First-principles data

According to GGA-PBEsol, a neutral missing C atom in HfTi$_3$CN$_3$ in Amm2, no. 38 (relative to the pure elements, supercell of 32 atoms) has a defect formation energy of 1.4 eV.